Calculated properties

non-crystalline In-Ga oxide of metal composition In:Ga = 1:1, O atom (bonded to 2 In and 1 Ga; 2.71 Å from the defect) at an O vacancy holding one H (charge +1; as H on metal; the missing O was bonded to 1 In and 2 Ga; nearest metals Ga at 1.8 Å, Ga at 2.2 Å, In at 2.5 Å, Ga at 2.8 Å and In at 3.6 Å) | r2SCAN (remark: not checked against measurements; a learned potential made the glass; without the cell's charged background, about 0.2 eV higher per unit of positive charge; with the core hole its sign may differ) | initial-state O 1s binding-energy shift (relative to its element's mean in the defect-free film): -0.32 eV | initial-state O 1s binding-energy shift (relative to the same atom without the defect): 0.24 eV
a-InGaZnO₄ at a low density of 5.24 g/cm³, O atom (bonded to 2 In, 1 Ga and 1 Zn; 3.97 Å from the defect) at an O vacancy (charge 0; the missing O was bonded to 2 Ga and 2 Zn; nearest metals Ga at 1.5 Å, Ga at 1.6 Å, Zn at 2.5 Å, Zn at 3.3 Å and Zn at 3.6 Å) | r2SCAN (remark: not checked against measurements; a learned potential made the glass; with the core hole its sign may differ) | initial-state O 1s binding-energy shift (relative to its element's mean in the defect-free film): 0.64 eV | initial-state O 1s binding-energy shift (relative to the same atom without the defect): -0.15 eV
amorphous 2:1:2 indium-gallium-zinc oxide, O atom (bonded to 2 In and 1 Zn; 2.96 Å from the defect) at interstitial H (charge -1; as H on metal; nearest metals In at 1.9 Å, In at 2.0 Å, Zn at 3.1 Å, Zn at 3.3 Å and Zn at 3.5 Å) | r2SCAN (remark: not checked against measurements; a learned potential made the glass; usually not the lowest form at this charge; includes a lasting rearrangement of the glass; without the cell's charged background, about 0.2 eV higher per unit of positive charge; with the core hole its sign may differ) | initial-state O 1s binding-energy shift (relative to its element's mean in the defect-free film): -0.34 eV | initial-state O 1s binding-energy shift (relative to the same atom without the defect): -0.17 eV
non-crystalline In-Ga oxide of metal composition In:Ga = 1:5, O vacancy (charge +2) | r2SCAN (remark: not checked against measurements; a learned potential made the glass; without the cell's charged background, about 0.2 eV higher per unit of positive charge; with the core hole its sign may differ; some sites aren't minima in HSE06; some sites include a lasting rearrangement of the glass) | initial-state O 1s binding-energy shift (averaged over the O within 4 Å of the defect, relative to the same atoms without it, mean over 8 sites): 0.24 eV | initial-state O 1s binding-energy shift (averaged over the O within 4 Å of the defect, relative to the same atoms without it, lowest of 8 sites): 0.08 eV | initial-state O 1s binding-energy shift (averaged over the O within 4 Å of the defect, relative to the same atoms without it, highest of 8 sites): 0.37 eV
amorphous 1:2:1 indium-gallium-zinc oxide, O atom (bonded to 1 In and 2 Ga; 3.52 Å from the defect) at an O vacancy holding one H (charge +1; as H on metal; the missing O was bonded to 1 In and 2 Ga; nearest metals Ga at 1.9 Å, In at 2.0 Å, Ga at 2.9 Å, In at 3.1 Å and Zn at 3.3 Å) | r2SCAN (remark: not checked against measurements; a learned potential made the glass; includes a lasting rearrangement of the glass; without the cell's charged background, about 0.2 eV higher per unit of positive charge; with the core hole its sign may differ) | initial-state O 1s binding-energy shift (relative to its element's mean in the defect-free film): 0.59 eV | initial-state O 1s binding-energy shift (relative to the same atom without the defect): -0.12 eV
non-crystalline In-Zn oxide of metal composition In:Zn = 5:1, O atom (bonded to 2 In and 2 Zn; 4.00 Å from the defect) at an O vacancy (charge +2; the missing O was bonded to 4 In and 1 Zn; nearest metals Zn at 2.2 Å, In at 2.5 Å, In at 2.6 Å, In at 2.7 Å and In at 2.8 Å) | r2SCAN (remark: not checked against measurements; a learned potential made the glass; without the cell's charged background, about 0.2 eV higher per unit of positive charge; with the core hole its sign may differ) | initial-state O 1s binding-energy shift (relative to its element's mean in the defect-free film): -0.04 eV | initial-state O 1s binding-energy shift (relative to the same atom without the defect): 0.03 eV
amorphous 3:1:1 indium-gallium-zinc oxide, O atom (bonded to 1 In and 3 Zn; 2.74 Å from the defect) at an O vacancy (charge 0; the missing O was bonded to 1 In and 3 Zn; nearest metals In at 1.2 Å, Zn at 2.0 Å, Zn at 2.4 Å, Zn at 2.8 Å and Zn at 3.3 Å) | r2SCAN (remark: not checked against measurements; a learned potential made the glass; with the core hole its sign may differ) | initial-state O 1s binding-energy shift (relative to its element's mean in the defect-free film): 0.04 eV | initial-state O 1s binding-energy shift (relative to the same atom without the defect): 0.22 eV
amorphous 3:1:2 indium-gallium-zinc oxide, O atom (bonded to 2 In and 1 Zn; 3.76 Å from the defect) at interstitial H (charge +1; as a hydroxyl; nearest metals Zn at 2.5 Å, In at 2.5 Å, Zn at 2.7 Å, In at 2.8 Å and Ga at 3.5 Å) | r2SCAN (remark: not checked against measurements; a learned potential made the glass; includes a lasting rearrangement of the glass; without the cell's charged background, about 0.2 eV higher per unit of positive charge; with the core hole its sign may differ) | initial-state O 1s binding-energy shift (relative to its element's mean in the defect-free film): -0.19 eV | initial-state O 1s binding-energy shift (relative to the same atom without the defect): 0.09 eV
amorphous In-Ga-Zn oxide (In:Ga:Zn = 4:1:1), O atom (bonded to 2 In and 1 Ga; 2.69 Å from the defect) at an O vacancy holding two H (charge 0; as two H on metals; the missing O was bonded to 4 In; nearest metals In at 2.2 Å, In at 2.2 Å, In at 2.2 Å, In at 2.3 Å and In at 3.7 Å) | r2SCAN (remark: not checked against measurements; a learned potential made the glass; includes a lasting rearrangement of the glass; with the core hole its sign may differ) | initial-state O 1s binding-energy shift (relative to its element's mean in the defect-free film): 0.21 eV | initial-state O 1s binding-energy shift (relative to the same atom without the defect): -0.20 eV
amorphous 4:2:3 indium-gallium-zinc oxide, O atom (bonded to 2 In, 1 Ga and 1 Zn; to 2 In and 1 Ga without the defect; 2.76 Å from the defect) at an O vacancy (charge 0; the missing O was bonded to 3 In and 1 Zn; nearest metals In at 1.8 Å, Zn at 1.8 Å, In at 2.5 Å, In at 3.1 Å and Zn at 3.6 Å) | r2SCAN (remark: not checked against measurements; a learned potential made the glass; with the core hole its sign may differ) | initial-state O 1s binding-energy shift (relative to its element's mean in the defect-free film): 0.46 eV | initial-state O 1s binding-energy shift (relative to the same atom without the defect): 0.32 eV
amorphous 1:3:2 indium-gallium-zinc oxide, O atom (bonded to 1 In, 1 Ga and 1 Zn; 2.94 Å from the defect) at an O vacancy (charge 0; the missing O was bonded to 2 In, 1 Ga and 1 Zn; nearest metals In at 1.4 Å, Ga at 1.6 Å, In at 2.5 Å, Zn at 2.6 Å and Ga at 3.7 Å) | r2SCAN (remark: not checked against measurements; a learned potential made the glass; with the core hole its sign may differ) | initial-state O 1s binding-energy shift (relative to its element's mean in the defect-free film): 0.00 eV | initial-state O 1s binding-energy shift (relative to the same atom without the defect): -0.02 eV
amorphous 2:1:1 indium-gallium-zinc oxide, O atom (bonded to 2 In, 1 Ga and 1 Zn; 2.50 Å from the defect) at interstitial H (charge -1; as H on metal; nearest metals Ga at 1.9 Å, In at 2.0 Å, Zn at 2.5 Å, In at 3.0 Å and In at 3.1 Å) | r2SCAN (remark: not checked against measurements; a learned potential made the glass; usually not the lowest form at this charge; without the cell's charged background, about 0.2 eV higher per unit of positive charge; with the core hole its sign may differ) | initial-state O 1s binding-energy shift (relative to its element's mean in the defect-free film): 0.57 eV | initial-state O 1s binding-energy shift (relative to the same atom without the defect): -0.16 eV
amorphous 2:2:1 indium-gallium-zinc oxide, O atom (bonded to 3 In and 1 Zn; to 3 In without the defect; 3.15 Å from the defect) at interstitial H (charge -1; as a hydroxyl; nearest metals Zn at 2.6 Å, In at 2.7 Å, In at 2.8 Å, In at 3.0 Å and Ga at 3.2 Å) | r2SCAN (remark: not checked against measurements; a learned potential made the glass; metals trap two of the electrons, and in HSE06 such forms are almost never as stable as charge +1; includes a lasting rearrangement of the glass; without the cell's charged background, about 0.2 eV higher per unit of positive charge; with the core hole its sign may differ) | initial-state O 1s binding-energy shift (relative to its element's mean in the defect-free film): -0.41 eV | initial-state O 1s binding-energy shift (relative to the same atom without the defect): -0.37 eV
non-crystalline In-Zn oxide of metal composition In:Zn = 1:3, O atom (bonded to 2 In and 2 Zn; 2.84 Å from the defect) at interstitial H (charge +1; as a hydroxyl; nearest metals Zn at 2.1 Å, Zn at 2.4 Å, In at 2.6 Å, In at 2.7 Å and Zn at 2.7 Å) | r2SCAN (remark: not checked against measurements; a learned potential made the glass; includes a lasting rearrangement of the glass; without the cell's charged background, about 0.2 eV higher per unit of positive charge; with the core hole its sign may differ) | initial-state O 1s binding-energy shift (relative to its element's mean in the defect-free film): 0.34 eV | initial-state O 1s binding-energy shift (relative to the same atom without the defect): -0.05 eV
amorphous Ga₂O₃ (a-Ga₂O₃), O atom (bonded to 3 Ga; 2.93 Å from the defect) at interstitial H (charge -1; as a hydroxyl; nearest metals Ga at 2.6 Å, Ga at 2.6 Å, Ga at 2.8 Å, Ga at 2.9 Å and Ga at 3.1 Å) | r2SCAN (remark: not checked against measurements; a learned potential made the glass; metals trap two of the electrons, and in HSE06 such forms are almost never as stable as charge +1; includes a lasting rearrangement of the glass; without the cell's charged background, about 0.2 eV higher per unit of positive charge; with the core hole its sign may differ) | initial-state O 1s binding-energy shift (relative to its element's mean in the defect-free film): -0.35 eV | initial-state O 1s binding-energy shift (relative to the same atom without the defect): 0.11 eV
amorphous 3:2:1 indium-gallium-zinc oxide, O atom (bonded to 2 In and 1 Ga; 3.97 Å from the defect) at interstitial H (charge +1; as a hydroxyl; nearest metals Ga at 2.4 Å, In at 2.6 Å, In at 2.9 Å, In at 2.9 Å and In at 3.1 Å) | r2SCAN (remark: not checked against measurements; a learned potential made the glass; includes a lasting rearrangement of the glass; without the cell's charged background, about 0.2 eV higher per unit of positive charge; with the core hole its sign may differ) | initial-state O 1s binding-energy shift (relative to its element's mean in the defect-free film): 0.17 eV | initial-state O 1s binding-energy shift (relative to the same atom without the defect): 0.04 eV
amorphous In-Ga-Zn oxide (In:Ga:Zn = 1:1:4), O atom (bonded to 2 Ga and 1 Zn; 3.23 Å from the defect) at an O vacancy (charge +2; the missing O was bonded to 1 Ga and 3 Zn; nearest metals Zn at 2.2 Å, Zn at 2.4 Å, Ga at 2.4 Å, Zn at 2.6 Å and Ga at 3.1 Å) | r2SCAN (remark: not checked against measurements; a learned potential made the glass; without the cell's charged background, about 0.2 eV higher per unit of positive charge; with the core hole its sign may differ) | initial-state O 1s binding-energy shift (relative to its element's mean in the defect-free film): 0.09 eV | initial-state O 1s binding-energy shift (relative to the same atom without the defect): 0.14 eV
amorphous In-Ga-Zn oxide (In:Ga:Zn = 10:1:1), O atom (bonded to 3 In; 2.96 Å from the defect) at an O vacancy (charge +2; the missing O was bonded to 3 In; nearest metals In at 2.3 Å, In at 2.3 Å, In at 2.5 Å, In at 3.1 Å and In at 3.2 Å) | r2SCAN (remark: not checked against measurements; a learned potential made the glass; without the cell's charged background, about 0.2 eV higher per unit of positive charge; with the core hole its sign may differ) | initial-state O 1s binding-energy shift (relative to its element's mean in the defect-free film): 0.01 eV | initial-state O 1s binding-energy shift (relative to the same atom without the defect): 0.23 eV
non-crystalline In-Zn oxide of metal composition In:Zn = 2:1, O atom (bonded to 2 In and 2 Zn; 3.97 Å from the defect) at an O vacancy holding one H (charge -1; as H on metal; the missing O was bonded to 3 In and 1 Zn; nearest metals Zn at 1.8 Å, In at 1.8 Å, In at 2.2 Å, Zn at 2.9 Å and In at 3.2 Å) | r2SCAN (remark: not checked against measurements; a learned potential made the glass; it may ionize in a larger cell; metals trap two of the electrons, and in HSE06 such forms are almost never as stable as charge +1; without the cell's charged background, about 0.2 eV higher per unit of positive charge; with the core hole its sign may differ) | initial-state O 1s binding-energy shift (relative to its element's mean in the defect-free film): -0.08 eV | initial-state O 1s binding-energy shift (relative to the same atom without the defect): -0.14 eV
non-crystalline In-Ga oxide of metal composition In:Ga = 1:2, O atom (bonded to 3 In and 1 Ga; 3.11 Å from the defect) at interstitial H (charge -1; as H on metal; nearest metals Ga at 1.5 Å, In at 3.0 Å, In at 3.0 Å, Ga at 3.1 Å and Ga at 3.2 Å) | r2SCAN (remark: not checked against measurements; a learned potential made the glass; usually not the lowest form at this charge; without the cell's charged background, about 0.2 eV higher per unit of positive charge; with the core hole its sign may differ) | initial-state O 1s binding-energy shift (relative to its element's mean in the defect-free film): 0.42 eV | initial-state O 1s binding-energy shift (relative to the same atom without the defect): -0.06 eV
amorphous 5:1:3 indium-gallium-zinc oxide, O atom (bonded to 3 In and 1 Zn; 3.32 Å from the defect) at an O vacancy (charge +2; the missing O was bonded to 3 In; nearest metals In at 2.1 Å, In at 2.4 Å, In at 2.5 Å, Ga at 3.1 Å and Zn at 3.5 Å) | r2SCAN (remark: not checked against measurements; a learned potential made the glass; without the cell's charged background, about 0.2 eV higher per unit of positive charge; with the core hole its sign may differ) | initial-state O 1s binding-energy shift (relative to its element's mean in the defect-free film): 0.05 eV | initial-state O 1s binding-energy shift (relative to the same atom without the defect): -0.02 eV
non-crystalline Ga-Zn oxide of metal composition Ga:Zn = 2:1, O atom (bonded to 2 Ga and 1 Zn; 2.75 Å from the defect) (the higher in shift of 2 such) at interstitial H (charge -1; as H on metal; nearest metals Ga at 1.6 Å, Zn at 1.8 Å, Ga at 2.9 Å, Ga at 3.2 Å and Zn at 3.2 Å) | r2SCAN (remark: not checked against measurements; a learned potential made the glass; usually not the lowest form at this charge; includes a lasting rearrangement of the glass; without the cell's charged background, about 0.2 eV higher per unit of positive charge; with the core hole its sign may differ) | initial-state O 1s binding-energy shift (relative to its element's mean in the defect-free film): 0.38 eV | initial-state O 1s binding-energy shift (relative to the same atom without the defect): 0.07 eV